First-principles data

In₂BaP₂ in P2₁/m by r2SCAN+rVV10 -> hole effective mass mh* at 17° to the [101̄] axis 0.47 m_e, hole effective mass along b 0.68 m_e, hole effective mass mh* at 2° to the [101] axis 1.3 m_e
VFr₂As₂ in Ibam by r2SCAN+rVV10 -> mh* along c 0.092 m_e
GaK₂Sb₂ in Pnma by r2SCAN+rVV10 -> effective hole mass parallel to a 1.6 m_e, hole effective mass along b 8.9 m_e, mh* along c 9.3 m_e
GeSiON₂ in P2₁ by r²SCAN -> hole effective mass along b 2.6 m_e, m*h (∥ [101]) 3.0 m_e, m*h (∥ [101̄]) 33 m_e
Cs₂SiTeSeS in C2/m by r2SCAN+rVV10 -> hole effective mass along b 0.62 m_e, hole eff. mass (9° from c) 1.4 m_e, hole effective mass at 9° from the a* axis 3.4 m_e
SnCs₂Br₂Cl₂ in I4/mmm by r2SCAN+rVV10 -> hole eff. mass (ab plane) 0.15 m_e
ZnLiRbH₄ in P2₁/m by r²SCAN -> hole effective mass along b 1.8 m_e, hole effective mass mh* at 13° to the [101̄] axis 7.6 m_e, hole effective mass mh* at 13° to the [101] axis 12 m_e
CsAgLaCl5 in C2/c by r2SCAN+rVV10 -> hole effective mass at 4° from the a* axis 2.8 m_e, hole effective mass along b 6.3 m_e, hole eff. mass (4° from c) 6.9 m_e
Cu₃SbSe₃ in Pnma by r²SCAN -> hole effective mass along b 0.32 m_e, mh* along c 1.1 m_e, effective hole mass parallel to a 1.4 m_e
SnNiK₂O₄ in C2 by r2SCAN+U -> m* of holes at 2° from the normal to (001) 1.3 m_e, hole band mass in a direction inclined at 2° to [100] 5.7 m_e, hole effective mass along b 7.7 m_e
MnKAs₂O₇ in P1̄ by r2SCAN+U -> hole effective mass mh* at 6° to the [11̄0] axis 4.1 m_e, hole effective mass mh* at 5° to the [110] axis 6.1 m_e
As₃Cl₁₁ in Cm by r2SCAN+rVV10 -> effective hole mass parallel to a 2.1 m_e, hole effective mass along b 4.1 m_e, effective hole mass along the ab-plane normal 33 m_e
BeFr₂Te₂ in Ibam by r2SCAN+rVV10 -> mh* along c 1.1 m_e, effective hole mass parallel to a 1.3 m_e, hole effective mass along b 3.1 m_e
C₄H₁₂N₂O₆V₂ in P2₁/c by r2SCAN+U+rVV10 -> hole effective mass along b 11 m_e, hole effective mass mh* at 19° to the [101] axis 18 m_e, hole effective mass mh* at 14° to the [101̄] axis 32 m_e
TlLiKCl₃ in P2₁/m by r2SCAN+rVV10 -> hole effective mass along b 6.2 m_e, hole effective mass mh* at 3° to the [101] axis 8.1 m_e
Co₂LaRbCl₈ in R3̄ by r2SCAN+U+rVV10 -> hole eff. mass (ab plane) 5.5 m_e
K₂BeC₄O₈ in Pnma by r²SCAN -> effective hole mass parallel to a 8.5 m_e, hole effective mass along b 14 m_e, mh* along c 48 m_e
CdRb₂Br₃Cl in Immm by r2SCAN+rVV10 -> hole effective mass along b 0.92 m_e, mh* along c 6.6 m_e, effective hole mass parallel to a 34 m_e
FeNiLa₃S₇ in P6₃ by r²SCAN -> hole eff. mass (ab plane) 3.9 m_e, mh* along c 1.6 m_e
MoSr₃O₆ in R3̄ by r²SCAN -> hole eff. mass (ab plane) 5.4 m_e, mh* along c 7.4 m_e
BiLi₂Cs₄Sb in P6̄m2 by r2SCAN+rVV10 -> hole eff. mass (ab plane) 1.8 m_e, mh* along c 5.3 m_e
C₁₆H₁₃N₃O₂ in P1̄ by r2SCAN+rVV10 -> hole effective mass mh* at 15° to the [11̄0] axis 7.1 m_e, hole effective mass at 24° from the a* axis 28 m_e
Bi₂Se₂S in Pnma by r2SCAN+rVV10 -> hole effective mass along b 0.87 m_e, mh* along c 0.88 m_e, effective hole mass parallel to a 1.8 m_e
MnP₃O₉ in Pccn by r2SCAN+U -> effective hole mass parallel to a 2.3 m_e, hole effective mass along b 2.8 m_e